1. amorphous InGaZnO4 (cooled at 3 K/ps), O atom (bonded to 1 In, 2 Ga and 1 Zn at 1.87 to 2.28 Å), defect-free, quenched sample 8: r2SCAN (remark: such values missed their lab check; a learned potential made the glass) oxygen-17 quadrupolar coupling C_Q 4.56 MHz, ηQ 0.51
2. amorphous In-Ga-Zn oxide (In:Ga:Zn = 4:2:3), O atom (bonded to 2 In and 1 Ga; 2.91 Å from the defect) at an O vacancy holding two H (charge +2; as one H on metal and a hydroxyl; the missing O was bonded to 3 In; nearest metals In at 2.0 Å, In at 2.2 Å, In at 2.2 Å, Ga at 3.0 Å and Zn at 3.1 Å): r2SCAN (remark: such values missed their lab check; a learned potential made the glass) oxygen-17 quadrupolar coupling C_Q 4.51 MHz, ηQ 0.62
3. amorphous In-Ga-Zn oxide (In:Ga:Zn = 1:1:2), O atom (bonded to 2 Ga and 1 Zn; 3.01 Å from the defect) at interstitial H (charge +1; as a hydroxyl; nearest metals Ga at 2.4 Å, Ga at 2.6 Å, In at 2.8 Å, Zn at 3.1 Å and In at 3.3 Å): HSE06 on r2SCAN geometries (remark: such values missed their lab check; a learned potential made the glass) oxygen-17 quadrupolar coupling C_Q 4.17 MHz
4. amorphous In-Ga-Zn oxide (In:Ga:Zn = 3:1:2), O atom (bonded to 4 In; 3.70 Å from the defect) at interstitial H (charge +1; as a hydroxyl; nearest metals Ga at 2.7 Å, In at 2.8 Å, In at 2.8 Å, In at 2.8 Å and Zn at 2.9 Å): HSE06 on r2SCAN geometries (remark: such values missed their lab check; a learned potential made the glass; includes a lasting rearrangement of the glass) oxygen-17 quadrupolar coupling C_Q -3.42 MHz
5. amorphous Ga-Zn oxide (Ga:Zn = 1:2), O atom (bonded to 1 Ga and 3 Zn; 3.15 Å from the defect) at interstitial H (charge -1; as H on metal; nearest metals Zn at 1.7 Å, Zn at 1.7 Å, Zn at 2.8 Å, Ga at 2.8 Å and Zn at 3.1 Å): LAK on r2SCAN geometries (remark: such values missed their lab check; a learned potential made the glass; usually not the lowest form at this charge; the sign means little, as η is near 1) oxygen-17 quadrupolar coupling C_Q 2.65 MHz
6. a-In–Ga–Zn–O with cation ratio In:Ga:Zn = 5:1:3, O atom (bonded to 3 In and 1 Zn; to 2 In and 1 Zn without the defect; 3.43 Å from the defect) at an O vacancy (charge 0; the missing O was bonded to 4 In; nearest metals In at 1.8 Å, In at 2.2 Å, In at 2.3 Å, In at 2.5 Å and In at 3.7 Å): HSE06 on r2SCAN geometries (remark: such values missed their lab check; a learned potential made the glass) oxygen-17 quadrupolar coupling C_Q 2.67 MHz
7. a-In–Ga–Zn–O with cation ratio In:Ga:Zn = 10:1:1, O atom (bonded to 4 In at 2.10 to 2.35 Å), sample 3, generated by quenching, no defect introduced: r2SCAN with semicore states (remark: such values missed their lab check; a learned potential made the glass) oxygen-17 quadrupolar coupling C_Q -2.41 MHz
8. amorphous In-Ga-Zn oxide (In:Ga:Zn = 2:1:1), O atom (bonded to 3 In and 1 Zn; 3.80 Å from the defect) at interstitial H (charge -1; as a hydroxyl; nearest metals Ga at 2.4 Å, In at 2.5 Å, In at 2.6 Å, Zn at 2.7 Å and In at 3.0 Å): HSE06 on r2SCAN geometries (remark: such values missed their lab check; a learned potential made the glass; it may ionize in a larger cell; metals trap two of the electrons, and in HSE06 such forms are almost never as stable as charge +1) oxygen-17 quadrupolar coupling C_Q -3.06 MHz